Computed values

HSE predicts that a substitutional Cu impurity at the Ru site (next to 4 Al, 6 Ru and 4 Ta) in TaRu$_{5}$Al$_{4}$ in #123 (substitution level 1/20) has a substitutional energy of 1.41 eV.